Calculated properties

Q: What does rev-vdW-DF2 give for HfZr2S3Se3 (P3m1)?
A: The hole mass (harmonic mean over directions) is 0.287 m_e.

Q: What does Stillinger-Weber (force field) give for Cd4 S3 Se3 Zn2 (P3m1)?
A: The lowest optical phonon at the zone centre (negative if imaginary) is 38.65 cm⁻¹.